Relaxed structures from a DFT study of N on O's site next to interstitial H in GeO2 (P3121)

They can include metastable forms and reference structures, such as a clean host or a free molecule. Learned potentials proposed many of the starting structures, and made any amorphous part.

A periodic cell (Ge42HNO83, charge +1, net moment 1 μB), relaxed in HSE06:
127
Lattice="-2.533 4.3873 -11.3955 12.6649 -4.3873 0 -10.1319 -8.7745 0" pbc="T T T"
Ge -3.665 -6.378 -11.374
Ge -6.22 -2.005 -11.383
Ge 3.946 -1.988 -11.369
Ge -1.219 -2.048 -11.324
O -9.386 -4.858 -10.87
O 0.754 -4.853 -10.866
O 3.294 -0.465 -10.854
O 8.396 -0.475 -10.866
O -4.281 -4.847 -10.835
O -6.826 -0.47 -10.839
O -1.784 -0.49 -10.826
O -3.763 -7.49 -10.04
O 1.283 -7.477 -10.036
O -1.302 -3.152 -9.991
O -6.312 -3.097 -10.029
O 3.823 -3.1 -10.04
O -3.794 1.287 -10.041
O 1.286 1.296 -10.048
Ge -10.363 -4.394 -9.501
Ge -5.285 -4.389 -9.485
Ge -0.223 -4.422 -9.483
Ge 4.848 -4.393 -9.484
Ge -2.777 0.001 -9.474
Ge 2.306 0.004 -9.491
Ge 7.391 -0.019 -9.515
O -6.31 -5.691 -8.961
O 1.27 -1.29 -8.965
O 6.358 -1.318 -8.995
O -1.255 3.087 -8.958
O -1.22 -5.736 -8.947
O 3.812 -5.677 -8.937
O -3.79 -1.303 -8.934
O -1.778 -8.349 -8.133
O -9.369 -3.928 -8.147
O -4.306 -3.928 -8.118
O 0.778 -3.93 -8.145
O 5.824 -3.918 -8.121
O -1.782 0.467 -8.126
O 3.298 0.463 -8.136
Ge -6.225 -6.772 -7.598
Ge -1.168 -6.819 -7.586
Ge 3.911 -6.787 -7.601
Ge -3.688 -2.396 -7.582
Ge 1.364 -2.382 -7.612
Ge 6.45 -2.378 -7.616
Ge -1.162 2.002 -7.597
O -4.594 -7.013 -7.05
O -7.122 -2.651 -7.058
O 3.007 -2.597 -7.077
O 8.075 -2.623 -7.055
O 0.474 1.747 -7.066
O 0.463 -7.094 -7.032
O -2.059 -2.638 -7.029
O 5.551 -1.727 -6.266
O -2.056 -6.162 -6.239
O 3.017 -6.18 -6.222
O -7.13 -6.138 -6.249
O -4.592 -1.768 -6.225
O 0.48 -1.766 -6.245
O 10.614 -1.757 -6.234
Ge 3.905 -1.917 -5.756
Ge -8.761 -6.396 -5.716
Ge -3.696 -6.382 -5.699
Ge 1.368 -6.419 -5.72
Ge 6.447 -6.434 -5.704
Ge -1.151 -1.992 -5.69
Ge 8.977 -1.997 -5.702
O -1.753 -9.231 -5.157
O 3.27 -9.248 -5.188
O 0.772 -4.877 -5.181
O 5.781 -4.907 -5.169
O -4.302 -4.846 -5.152
O -1.759 -0.459 -5.15
O 3.29 -0.405 -5.177
O 3.837 -3.015 -4.383
O -8.857 -7.456 -4.335
O -3.779 -7.468 -4.338
O 1.371 -7.408 -4.274
O -6.334 -3.101 -4.325
O -1.212 -3.073 -4.319
O 8.873 -3.093 -4.349
Ge -2.747 -8.758 -3.808
Ge 2.308 -8.801 -3.816
Ge -5.292 -4.396 -3.791
Ge -0.205 -4.39 -3.82
Ge 9.906 -4.381 -3.801
Ge 4.921 -4.239 -3.847
Ge 2.309 0.03 -3.799
O 8.885 -5.681 -3.262
O 1.3 -1.282 -3.262
O 6.366 -1.285 -3.258
O 1.27 -10.052 -3.234
O -6.315 -5.687 -3.248
O -1.226 -5.659 -3.23
N 3.679 -5.446 -3.014
H 2.719 -5.065 -3.019
O 0.939 -3.957 -2.555
O 3.377 -8.34 -2.498
O 5.877 -3.883 -2.457
O -6.828 -8.306 -2.44
O -1.756 -8.299 -2.45
O -4.31 -3.916 -2.435
O 10.891 -3.915 -2.441
Ge 1.377 -11.165 -1.889
Ge -6.218 -6.773 -1.889
Ge -1.158 -6.771 -1.888
Ge -3.68 -2.386 -1.909
Ge 1.409 -2.387 -1.923
Ge 6.479 -2.337 -1.878
Ge 3.895 -6.889 -1.747
O 3.017 -11.4 -1.366
O 5.561 -6.981 -1.35
O -2.047 -2.64 -1.37
O 3.042 -2.643 -1.373
O -4.585 -7.013 -1.346
O 0.482 -7.011 -1.344
O 8.102 -2.604 -1.345
O 8.093 -6.134 -0.551
O 0.487 -1.833 -0.562
O -4.579 -10.521 -0.533
O 0.499 -10.528 -0.526
O -2.051 -6.153 -0.53
O -7.124 -6.139 -0.541
O 2.979 -6.233 -0.444
Ge 3.909 -10.782 -0.001
Ge -1.153 -2.021 -0.009
Ge 3.917 -1.997 -0.001

A periodic cell (Ge42HNO83), relaxed in HSE06:
127
Lattice="-2.533 4.3873 -11.3955 12.6649 -4.3873 0 -10.1319 -8.7745 0" pbc="T T T"
Ge -3.671 -6.379 -11.391
Ge 1.379 -6.396 -11.391
Ge -6.221 -2.003 -11.389
Ge -1.171 -2.048 -11.344
O -9.357 -4.866 -10.866
O 3.291 -0.479 -10.86
O 8.387 -0.473 -10.857
O 0.763 -4.871 -10.834
O -4.281 -4.848 -10.839
O -6.821 -0.466 -10.846
O -1.767 -0.498 -10.83
O 3.809 -3.104 -10.059
O -3.768 -7.485 -10.048
O 1.298 -7.493 -10.039
O -6.314 -3.099 -10.038
O -1.302 -3.148 -10.002
O -3.778 1.285 -10.043
O 1.29 1.288 -10.046
Ge -10.342 -4.402 -9.505
Ge -5.284 -4.388 -9.491
Ge -0.229 -4.413 -9.477
Ge 4.839 -4.387 -9.5
Ge -2.76 -0.007 -9.485
Ge 2.31 -0.01 -9.5
Ge 7.382 -0.011 -9.51
O -6.308 -5.687 -8.959
O 3.82 -5.688 -8.963
O 6.36 -1.315 -8.987
O -1.237 3.081 -8.962
O -1.238 -5.72 -8.938
O -3.791 -1.294 -8.936
O 1.278 -1.292 -8.941
O -9.346 -3.936 -8.153
O -1.782 -8.335 -8.132
O -4.304 -3.921 -8.127
O 0.765 -3.925 -8.131
O 5.815 -3.914 -8.136
O -1.77 0.465 -8.131
O 3.306 0.462 -8.149
Ge -6.225 -6.776 -7.601
Ge -1.165 -6.807 -7.582
Ge 3.912 -6.782 -7.61
Ge -3.698 -2.386 -7.582
Ge 1.376 -2.39 -7.592
Ge 6.44 -2.38 -7.61
Ge -1.158 2.001 -7.597
O -4.593 -7.013 -7.052
O -7.121 -2.622 -7.058
O 8.068 -2.628 -7.053
O 0.464 -7.068 -7.037
O -2.065 -2.625 -7.037
O 3.01 -2.622 -7.048
O 0.473 1.76 -7.049
O 2.996 -6.165 -6.264
O 5.543 -1.716 -6.273
O -2.06 -6.159 -6.234
O -7.126 -6.146 -6.249
O -4.597 -1.761 -6.227
O 0.477 -1.767 -6.235
O 10.602 -1.754 -6.25
Ge -8.757 -6.383 -5.698
Ge -3.698 -6.384 -5.697
Ge 1.376 -6.427 -5.7
Ge 6.43 -6.383 -5.694
Ge -1.156 -1.994 -5.692
Ge 3.919 -1.965 -5.711
Ge 8.971 -1.997 -5.702
O -1.763 -9.234 -5.159
O 3.302 -9.236 -5.152
O 0.767 -4.888 -5.162
O -4.306 -4.847 -5.158
O 3.291 -0.433 -5.178
O 5.817 -4.855 -5.147
O -1.757 -0.459 -5.145
O -8.846 -7.465 -4.335
O -3.778 -7.467 -4.335
O 1.298 -7.489 -4.32
O -6.332 -3.092 -4.341
O -1.233 -3.087 -4.333
O 8.886 -3.087 -4.344
O 3.86 -3.023 -4.334
Ge -2.747 -8.76 -3.8
Ge 2.326 -8.786 -3.779
Ge -5.299 -4.382 -3.802
Ge -0.217 -4.392 -3.813
Ge 4.837 -4.363 -3.788
Ge 9.908 -4.38 -3.795
Ge 2.317 0.016 -3.804
O 1.294 -10.085 -3.257
O -6.314 -5.682 -3.257
O 8.891 -5.683 -3.262
O 1.293 -1.279 -3.257
O -1.245 -5.66 -3.229
N 3.656 -5.575 -3.184
O 6.358 -1.27 -3.249
H 2.758 -5.111 -3.074
O 0.863 -3.935 -2.511
O 5.91 -3.913 -2.482
O -6.821 -8.305 -2.447
O -1.748 -8.297 -2.449
O 3.308 -8.349 -2.41
O -4.304 -3.918 -2.449
O 10.892 -3.922 -2.431
Ge 1.383 -11.165 -1.893
Ge -6.219 -6.769 -1.898
Ge -1.149 -6.769 -1.886
Ge 3.879 -6.786 -1.869
Ge -3.692 -2.386 -1.905
Ge 1.396 -2.382 -1.915
Ge 6.471 -2.379 -1.91
O -4.586 -7.006 -1.353
O 5.538 -7.006 -1.385
O -2.06 -2.636 -1.359
O 3.025 -2.632 -1.364
O 8.106 -2.599 -1.363
O 3.015 -11.418 -1.349
O 0.487 -7.003 -1.348
O 8.07 -6.151 -0.552
O 0.478 -1.801 -0.558
O 0.498 -10.528 -0.533
O -2.051 -6.156 -0.529
O -7.122 -6.148 -0.543
O 5.561 -1.777 -0.548
O 3.014 -6.261 -0.439
Ge 6.433 -6.398 -0.019
Ge -1.156 -2.016 -0.006
Ge 3.928 -2.011 -0.007

A periodic cell (Ge42HNO83, charge +1, net moment 1 μB), relaxed in DD-r2SCAN (33.9% exact exchange):
127
Lattice="-2.4979 4.3265 -11.2657 12.4895 -4.3265 0 -9.9916 -8.653 0" pbc="T T T"
Ge -6.125 -1.958 -11.255
Ge -3.605 -6.271 -11.246
Ge -1.19 -1.999 -11.2
Ge 3.903 -1.942 -11.239
O -9.265 -4.77 -10.754
O 0.736 -4.765 -10.753
O 8.268 -0.446 -10.751
O -4.23 -4.757 -10.722
O -1.767 -0.461 -10.713
O -6.741 -0.442 -10.723
O 3.241 -0.438 -10.738
O -3.722 -7.364 -9.918
O 1.255 -7.353 -9.915
O -1.291 -3.087 -9.875
O -6.236 -3.034 -9.91
O 3.762 -3.035 -9.918
O -3.752 1.291 -9.922
O 1.258 1.297 -9.929
Ge -0.236 -4.357 -9.379
Ge -10.236 -4.329 -9.393
Ge -5.229 -4.324 -9.38
Ge 4.765 -4.328 -9.376
Ge -2.755 0.005 -9.369
Ge 2.257 0.007 -9.385
Ge 7.27 -0.014 -9.408
O -1.215 -5.667 -8.855
O -6.232 -5.625 -8.869
O 1.243 -1.285 -8.871
O 6.256 -1.31 -8.899
O -1.249 3.033 -8.863
O 3.748 -5.61 -8.841
O -3.748 -1.297 -8.844
O -1.763 -8.246 -8.035
O -9.248 -3.886 -8.047
O -4.253 -3.888 -8.023
O 0.76 -3.891 -8.048
O 5.738 -3.878 -8.023
O -1.766 0.447 -8.029
O 3.244 0.443 -8.038
Ge -6.13 -6.689 -7.514
Ge -1.146 -6.734 -7.502
Ge 3.866 -6.703 -7.513
Ge -3.626 -2.374 -7.5
Ge 1.355 -2.361 -7.527
Ge 6.37 -2.355 -7.531
Ge -1.138 1.963 -7.512
O 0.474 -6.99 -6.962
O -4.511 -6.914 -6.978
O -7.003 -2.61 -6.984
O -2.007 -2.596 -6.964
O 2.985 -2.56 -7.004
O 7.984 -2.582 -6.985
O 0.487 1.724 -6.995
O 0.496 -10.382 -6.157
O -2.009 -6.07 -6.163
O -7.011 -6.048 -6.173
O 0.494 -1.738 -6.168
O 5.494 -1.7 -6.188
O 2.995 -6.09 -6.141
O -4.505 -1.741 -6.149
Ge -8.631 -6.29 -5.653
Ge 1.355 -6.312 -5.657
Ge 3.86 -1.874 -5.691
Ge -3.637 -6.275 -5.636
Ge 6.37 -6.324 -5.64
Ge 8.861 -1.951 -5.638
Ge -1.126 -1.945 -5.63
O -1.735 -9.081 -5.106
O 3.217 -9.099 -5.137
O -4.253 -4.757 -5.102
O 0.757 -4.789 -5.125
O 5.707 -4.812 -5.118
O -1.743 -0.431 -5.101
O 3.237 -0.379 -5.126
O -8.744 -7.333 -4.281
O -3.737 -7.345 -4.283
O -6.259 -3.036 -4.27
O -1.212 -3.013 -4.27
O 3.777 -2.954 -4.326
O 8.739 -3.031 -4.294
O 1.344 -7.288 -4.222
Ge 2.261 -8.678 -3.774
Ge -2.725 -8.634 -3.766
Ge -0.224 -4.324 -3.778
Ge 9.752 -4.317 -3.761
Ge 4.844 -4.176 -3.802
Ge 2.261 0.033 -3.758
Ge -5.236 -4.329 -3.748
O 1.242 -9.929 -3.207
O -6.24 -5.619 -3.219
O -1.221 -5.597 -3.205
O 8.752 -5.615 -3.234
O 1.272 -1.277 -3.235
O 6.269 -1.281 -3.231
N 3.616 -5.396 -3.005
H 2.652 -5.048 -3.035
O 3.316 -8.241 -2.459
O 0.9 -3.912 -2.511
O -6.741 -8.204 -2.407
O -1.741 -8.198 -2.414
O -4.259 -3.875 -2.402
O 10.731 -3.875 -2.408
O 5.785 -3.842 -2.417
Ge 1.366 -11.023 -1.869
Ge -6.123 -6.69 -1.869
Ge -1.133 -6.688 -1.868
Ge -3.619 -2.363 -1.889
Ge 1.395 -2.362 -1.902
Ge 6.398 -2.315 -1.857
Ge 3.854 -6.808 -1.728
O 2.994 -11.242 -1.358
O -1.997 -2.6 -1.364
O 3.017 -2.604 -1.366
O -4.501 -6.912 -1.34
O 0.496 -6.91 -1.339
O 5.505 -6.885 -1.339
O 8.011 -2.565 -1.338
O -4.498 -10.367 -0.523
O 0.513 -10.378 -0.514
O -7.006 -6.05 -0.529
O -2.003 -6.062 -0.518
O 8.004 -6.044 -0.538
O 0.499 -1.794 -0.548
O 2.958 -6.136 -0.438
Ge 3.863 -10.616 -0.002
Ge -1.128 -1.973 -0.01
Ge 3.869 -1.951 -0.004

A periodic cell (Ge42HNO83), relaxed in DD-r2SCAN (33.9% exact exchange):
127
Lattice="-2.4979 4.3265 -11.2657 12.4895 -4.3265 0 -9.9916 -8.653 0" pbc="T T T"
Ge -3.613 -6.273 -11.262
Ge 1.368 -6.291 -11.262
Ge -6.126 -1.957 -11.261
Ge -1.144 -2.002 -11.215
O -9.235 -4.779 -10.75
O -4.231 -4.761 -10.725
O 0.743 -4.785 -10.717
O -1.749 -0.47 -10.714
O 3.235 -0.453 -10.743
O -6.735 -0.439 -10.731
O 8.26 -0.446 -10.74
O -3.729 -7.362 -9.926
O 1.27 -7.371 -9.918
O -1.294 -3.086 -9.882
O -6.238 -3.037 -9.918
O 3.746 -3.042 -9.938
O -3.736 1.287 -9.922
O 1.262 1.289 -9.924
Ge -0.243 -4.351 -9.369
Ge -10.215 -4.34 -9.398
Ge -5.228 -4.324 -9.384
Ge 4.756 -4.323 -9.393
Ge -2.738 -0.004 -9.378
Ge 2.26 -0.008 -9.391
Ge 7.261 -0.008 -9.401
O -6.232 -5.621 -8.865
O 3.757 -5.624 -8.871
O 6.259 -1.31 -8.892
O -1.231 3.024 -8.868
O -1.234 -5.655 -8.844
O -3.75 -1.289 -8.844
O 1.249 -1.288 -8.844
O -9.225 -3.897 -8.054
O -1.769 -8.234 -8.032
O -4.254 -3.881 -8.029
O 0.744 -3.886 -8.03
O 5.727 -3.875 -8.037
O -1.756 0.443 -8.031
O 3.252 0.441 -8.049
Ge -6.132 -6.693 -7.515
Ge -1.144 -6.724 -7.495
Ge 3.866 -6.7 -7.525
Ge -3.64 -2.364 -7.497
Ge 1.365 -2.369 -7.504
Ge 6.359 -2.359 -7.524
Ge -1.134 1.961 -7.51
O 0.474 -6.968 -6.964
O -4.511 -6.913 -6.978
O -7.004 -2.584 -6.985
O -2.018 -2.585 -6.966
O 2.988 -2.585 -6.974
O 7.976 -2.589 -6.981
O 0.485 1.737 -6.975
O 0.483 -10.378 -6.172
O -7.009 -6.056 -6.172
O -2.014 -6.068 -6.155
O 2.972 -6.076 -6.189
O -4.516 -1.731 -6.151
O 0.489 -1.74 -6.155
O 5.487 -1.69 -6.193
Ge -8.628 -6.277 -5.633
Ge -3.64 -6.277 -5.631
Ge 1.364 -6.322 -5.636
Ge 6.347 -6.274 -5.63
Ge 8.854 -1.951 -5.638
Ge -1.134 -1.948 -5.628
Ge 3.873 -1.922 -5.645
O -1.747 -9.084 -5.108
O 3.248 -9.087 -5.099
O -4.257 -4.758 -5.106
O 0.752 -4.8 -5.106
O 5.727 -4.763 -5.1
O -1.743 -0.432 -5.094
O 3.238 -0.407 -5.127
O 1.268 -7.368 -4.265
O -8.734 -7.343 -4.279
O -3.737 -7.344 -4.278
O -6.256 -3.026 -4.285
O -1.23 -3.027 -4.28
O 3.795 -2.961 -4.276
O 8.752 -3.024 -4.288
Ge -2.725 -8.635 -3.757
Ge -5.244 -4.316 -3.759
Ge -0.233 -4.327 -3.77
Ge 9.754 -4.315 -3.752
Ge 2.269 0.018 -3.762
Ge 2.276 -8.663 -3.735
Ge 4.754 -4.3 -3.745
O 1.264 -9.96 -3.227
O -6.239 -5.615 -3.228
O -1.238 -5.598 -3.202
O 8.756 -5.617 -3.232
N 3.591 -5.516 -3.159
O 1.266 -1.275 -3.228
O 6.261 -1.267 -3.221
H 2.687 -5.077 -3.066
O 0.83 -3.892 -2.469
O -6.734 -8.203 -2.414
O -1.733 -8.197 -2.413
O 3.25 -8.25 -2.372
O -4.254 -3.877 -2.414
O 5.818 -3.875 -2.445
O 10.732 -3.882 -2.397
Ge 1.372 -11.023 -1.871
Ge -6.125 -6.686 -1.878
Ge -1.124 -6.686 -1.866
Ge -3.633 -2.363 -1.884
Ge 1.384 -2.359 -1.892
Ge 6.39 -2.357 -1.889
Ge 3.833 -6.705 -1.847
O 5.48 -6.908 -1.376
O -2.012 -2.597 -1.351
O 3.001 -2.596 -1.355
O 8.013 -2.562 -1.356
O 2.992 -11.259 -1.341
O -4.503 -6.906 -1.347
O 0.501 -6.903 -1.341
O 0.509 -10.379 -0.52
O -7.004 -6.059 -0.531
O -2.002 -6.066 -0.516
O 7.977 -6.06 -0.539
O 0.491 -1.767 -0.544
O 5.503 -1.748 -0.536
O 2.994 -6.17 -0.425
Ge 6.351 -6.291 -0.019
Ge -1.132 -1.969 -0.006
Ge 3.882 -1.967 -0.008

A periodic cell (Ge42HNO83, charge +1, net moment 1 μB), relaxed in r2SCAN:
127
Lattice="-2.4937 4.3191 -11.3492 12.4683 -4.3191 0 -9.9746 -8.6383 0" pbc="T T T"
Ge -3.599 -6.254 -11.332
Ge -1.181 -1.982 -11.289
Ge -6.111 -1.946 -11.34
Ge 3.9 -1.933 -11.323
O -9.244 -4.721 -10.854
O 0.737 -4.718 -10.855
O 8.252 -0.401 -10.851
O -4.226 -4.709 -10.831
O -6.73 -0.398 -10.83
O -1.761 -0.415 -10.822
O 3.233 -0.399 -10.846
O -3.757 -7.331 -9.967
O 1.219 -7.321 -9.962
O -6.263 -3.008 -9.961
O 3.719 -3.01 -9.964
O -3.782 1.311 -9.971
O 1.216 1.312 -9.978
O -1.317 -3.057 -9.928
Ge -10.225 -4.321 -9.461
Ge -5.231 -4.316 -9.453
Ge 2.244 0.006 -9.456
Ge 7.245 -0.01 -9.474
Ge -0.243 -4.348 -9.448
Ge 4.749 -4.321 -9.446
Ge -2.758 0.007 -9.442
O -6.259 -5.632 -8.959
O 1.204 -1.303 -8.958
O 6.208 -1.323 -8.983
O -1.282 3.009 -8.952
O -1.251 -5.672 -8.943
O 3.707 -5.62 -8.931
O -3.776 -1.314 -8.938
O -1.76 -8.267 -8.069
O -9.229 -3.919 -8.079
O -4.242 -3.922 -8.064
O 0.762 -3.927 -8.082
O 5.734 -3.913 -8.061
O -1.759 0.405 -8.066
O 3.242 0.402 -8.077
Ge -6.114 -6.685 -7.572
Ge -1.141 -6.725 -7.554
Ge 3.868 -6.698 -7.568
Ge -3.613 -2.378 -7.561
Ge 1.359 -2.367 -7.58
Ge 6.363 -2.36 -7.584
Ge -1.131 1.951 -7.567
O -4.468 -6.922 -7.055
O -6.953 -2.626 -7.059
O 3.016 -2.58 -7.079
O 8.006 -2.6 -7.06
O 0.521 1.699 -7.071
O 0.506 -7 -7.029
O -1.966 -2.613 -7.045
O 0.529 -10.345 -6.178
O 3.026 -6.053 -6.163
O -6.964 -6.015 -6.197
O -1.973 -6.032 -6.182
O -4.457 -1.716 -6.174
O 0.53 -1.716 -6.186
O 5.519 -1.678 -6.206
Ge -8.61 -6.271 -5.696
Ge -3.629 -6.254 -5.676
Ge 1.361 -6.288 -5.696
Ge 6.368 -6.3 -5.683
Ge -1.121 -1.934 -5.674
Ge 3.857 -1.865 -5.73
Ge 8.851 -1.94 -5.679
O -1.728 -9.025 -5.166
O 3.214 -9.043 -5.198
O 5.708 -4.752 -5.192
O -4.249 -4.706 -5.163
O 0.755 -4.736 -5.184
O -1.739 -0.39 -5.165
O 3.23 -0.339 -5.187
O -8.766 -7.3 -4.289
O -3.769 -7.314 -4.291
O -6.283 -3.003 -4.277
O -1.254 -2.992 -4.281
O 8.688 -3.007 -4.301
O 3.73 -2.934 -4.334
O 1.33 -7.243 -4.218
Ge 2.252 -8.667 -3.799
Ge -2.732 -8.62 -3.793
Ge -5.24 -4.318 -3.775
Ge -0.241 -4.317 -3.805
Ge 9.726 -4.311 -3.789
Ge 4.818 -4.179 -3.835
Ge 2.245 0.032 -3.785
O 1.199 -9.931 -3.256
O -6.269 -5.627 -3.268
O -1.261 -5.612 -3.257
O 8.701 -5.627 -3.283
O 1.227 -1.292 -3.282
O 6.219 -1.301 -3.279
N 3.595 -5.418 -3.047
H 2.625 -5.06 -3.05
O 0.89 -3.942 -2.503
O 3.317 -8.287 -2.446
O -6.728 -8.232 -2.403
O -1.739 -8.229 -2.407
O -4.25 -3.91 -2.394
O 5.779 -3.885 -2.421
O 10.716 -3.913 -2.403
Ge 1.366 -11.014 -1.883
Ge -6.108 -6.687 -1.885
Ge -1.128 -6.687 -1.883
Ge -3.607 -2.368 -1.903
Ge 1.392 -2.363 -1.913
Ge 6.388 -2.325 -1.875
Ge 3.857 -6.809 -1.75
O 3.021 -11.247 -1.39
O -4.459 -6.921 -1.377
O 0.53 -6.917 -1.375
O 5.532 -6.907 -1.37
O -1.958 -2.617 -1.397
O 3.041 -2.617 -1.399
O 8.028 -2.588 -1.374
O -4.457 -10.334 -0.503
O 0.542 -10.34 -0.497
O -6.959 -6.021 -0.509
O -1.965 -6.03 -0.499
O 8.025 -6.012 -0.519
O 0.533 -1.762 -0.522
O 2.99 -6.097 -0.428
Ge 3.862 -10.592 -0.002
Ge -1.123 -1.957 -0.008
Ge 3.866 -1.941 -0.003

A periodic cell (Ge42HNO83), relaxed in r2SCAN:
127
Lattice="-2.4937 4.3191 -11.3492 12.4683 -4.3191 0 -9.9746 -8.6383 0" pbc="T T T"
Ge -3.602 -6.255 -11.345
Ge 1.37 -6.275 -11.345
Ge -1.137 -1.987 -11.3
Ge -6.111 -1.945 -11.345
O -9.22 -4.731 -10.855
O 3.228 -0.412 -10.85
O -4.223 -4.711 -10.83
O 0.744 -4.737 -10.821
O -6.723 -0.396 -10.836
O -1.745 -0.426 -10.82
O 8.244 -0.404 -10.843
O -3.763 -7.33 -9.975
O 1.231 -7.34 -9.966
O -6.264 -3.012 -9.969
O 3.704 -3.014 -9.983
O -3.768 1.305 -9.969
O 1.225 1.307 -9.973
O -1.324 -3.06 -9.935
Ge -10.208 -4.334 -9.467
Ge -5.229 -4.316 -9.455
Ge 4.739 -4.316 -9.462
Ge 2.247 -0.009 -9.461
Ge 7.236 -0.007 -9.469
Ge -0.252 -4.344 -9.44
Ge -2.744 -0.004 -9.448
O -6.258 -5.63 -8.957
O 3.715 -5.634 -8.961
O 6.21 -1.326 -8.978
O -1.267 2.998 -8.956
O -1.27 -5.662 -8.935
O -3.78 -1.307 -8.936
O 1.208 -1.304 -8.932
O -1.766 -8.259 -8.067
O -9.207 -3.933 -8.09
O -4.245 -3.916 -8.066
O 0.745 -3.922 -8.065
O 5.721 -3.911 -8.073
O -1.751 0.4 -8.066
O 3.25 0.399 -8.086
Ge -6.116 -6.69 -7.572
Ge -1.138 -6.719 -7.551
Ge 3.864 -6.698 -7.582
Ge -3.629 -2.369 -7.554
Ge 1.368 -2.375 -7.559
Ge 6.354 -2.364 -7.578
Ge -1.127 1.947 -7.565
O -4.468 -6.921 -7.056
O -6.957 -2.601 -7.062
O 3.018 -2.603 -7.051
O 7.999 -2.607 -7.056
O 0.52 1.71 -7.052
O 0.509 -6.974 -7.043
O -1.979 -2.603 -7.044
O 0.519 -10.342 -6.191
O -6.962 -6.022 -6.195
O -1.976 -6.033 -6.177
O 3.002 -6.044 -6.21
O -4.473 -1.706 -6.174
O 0.524 -1.719 -6.175
O 5.513 -1.669 -6.212
Ge -8.608 -6.258 -5.676
Ge -3.63 -6.255 -5.674
Ge 1.367 -6.304 -5.678
Ge 6.341 -6.253 -5.674
Ge -1.128 -1.937 -5.671
Ge 3.87 -1.912 -5.687
Ge 8.845 -1.94 -5.678
O -1.74 -9.027 -5.169
O 3.241 -9.032 -5.162
O 0.753 -4.751 -5.167
O -4.25 -4.707 -5.168
O 5.719 -4.712 -5.164
O -1.738 -0.39 -5.157
O 3.231 -0.367 -5.189
O -8.755 -7.311 -4.287
O -3.767 -7.311 -4.288
O 1.222 -7.342 -4.277
O -6.283 -2.998 -4.292
O -1.266 -3.002 -4.288
O 8.699 -3 -4.295
O 3.751 -2.938 -4.282
Ge -2.73 -8.619 -3.786
Ge 2.26 -8.65 -3.764
Ge -5.247 -4.306 -3.786
Ge -0.245 -4.32 -3.798
Ge 4.737 -4.293 -3.775
Ge 9.727 -4.308 -3.78
Ge 2.255 0.018 -3.79
O 1.224 -9.964 -3.274
O -6.267 -5.623 -3.276
O -1.276 -5.608 -3.251
O 8.706 -5.629 -3.282
O 1.224 -1.29 -3.273
O 6.215 -1.283 -3.271
N 3.561 -5.535 -3.211
H 2.665 -5.068 -3.067
O 0.83 -3.925 -2.464
O 3.245 -8.28 -2.368
O -6.719 -8.231 -2.409
O -1.73 -8.224 -2.406
O -4.247 -3.911 -2.408
O 5.812 -3.909 -2.441
O 10.715 -3.919 -2.391
Ge 1.375 -11.015 -1.885
Ge -6.109 -6.682 -1.893
Ge -1.117 -6.683 -1.88
Ge 3.832 -6.706 -1.862
Ge -3.622 -2.368 -1.898
Ge 1.385 -2.361 -1.904
Ge 6.385 -2.361 -1.905
O 3.022 -11.266 -1.374
O -4.459 -6.915 -1.383
O 0.536 -6.908 -1.377
O 5.503 -6.926 -1.406
O -1.973 -2.616 -1.385
O 3.029 -2.615 -1.388
O 8.035 -2.579 -1.391
O -4.446 -10.36 -0.517
O 0.544 -10.342 -0.499
O -6.957 -6.029 -0.51
O -1.964 -6.033 -0.496
O 7.997 -6.028 -0.519
O 0.525 -1.741 -0.518
O 3.023 -6.135 -0.41
Ge 6.345 -6.274 -0.019
Ge -1.127 -1.956 -0.004
Ge 3.881 -1.956 -0.008
